First-principles data

formula & space group & case & functional & remark & result \\
\hline
MgCdSi$_{2}$As$_{4}$ & I-4, no. 82 & - & DFT-r2SCAN & without LO-TO splitting & highest optical phonon frequency at Γ 390 cm⁻¹ \\
TlKS & Pnma & - & DFT (LDA) & doubtful: it relaxed to a cell whose proportions differ from the given one's by over 8% & mean atomic volume 27 A^3/atom \\
Ba$_{3}$IrO$_{6}$ & Fm-3m, no. 225 & - & DFT-PBEsol & - & mean atomic volume 17 A^3/atom \\
LiCa$_{2}$AgCl$_{6}$ & R3, no. 146 & - & DFT-r2SCAN & - & calculated minimum vertical band gap 4.320 eV \\
KrF3 & P21/c & at 1.5 GPa & PET-MAD-S 1.6+D3(BJ) (machine-learned potential) & without LO-TO splitting & highest optical phonon frequency at Γ 608 cm⁻¹ \\
Sr3Ta2TiO9 & P-3m1 & -0.8% uniaxial strain along [11-20] & mBEEF & - & mean atomic volume 13 A^3/atom \\
TiIr$_{4}$In$_{3}$ & I4/mmm, no. 139 & - & MACE-MPA-0 (machine-learned potential) & - & C$_{44}$ 78.12 GPa; Poisson's ratio (Hill) 0.339; polycrystalline longitudinal elastic wave velocity v$_{l}$ 4.503 km/s; speed of sound (shear waves, polycrystal) 2.221 km/s; θ$_{D}$^el 291.2 K \\
Rh2CuGe & Fm-3m & - & DFT-HSE06 & - & bulk modulus 227 GPa \\